Calculated properties

transition-state theory on rev-vdW-DF2//r²SCAN+rVV10 run on Si(001)-(2×1) with no spectator adsorbates around the reaction site, reaction In(CH3)2* → InCH3* + CH3* (decomposition of an adsorbed fragment; the group's CH3 moves to a surface Si atom that is three or more bonds from its site, and its In atom bonds to a surface Si atom that is two bonds from its site) at the two atoms of one dimer (Si-In(CH3)2 and Si-CH3), lateral cell area of 2.36 nm² (remark: r2SCAN+rVV10 missed its lab check on barriers; the path was followed in a higher electronic state; the surface rearranged as it relaxed) finished: common logarithm of the reaction rate constant over the barrier (s⁻¹) at T = 400 °C = 10.9, common logarithm of the reaction rate constant over the barrier (s⁻¹) at T = 600 °C = 11.4, common logarithm of the reaction rate constant over the barrier (s⁻¹) at T = 800 °C = 11.6, common logarithm of the reaction rate constant over the barrier (s⁻¹) at T = 1000 °C = 11.8
transition-state theory on HSE06-D3(BJ)//r²SCAN+rVV10 run on α-cristobalite SiO₂(101) surface with 4.9 single silanol groups/nm², reaction O-H* + TiF4 → O-TiF3* + HF (first ligand exchange), lateral cell size 1.63 nm² (remark: r2SCAN+rVV10 missed its lab check on barriers; the products lie above the transition state) finished: log10(k/s⁻¹) from the adsorbed state at 400 °C = 6.2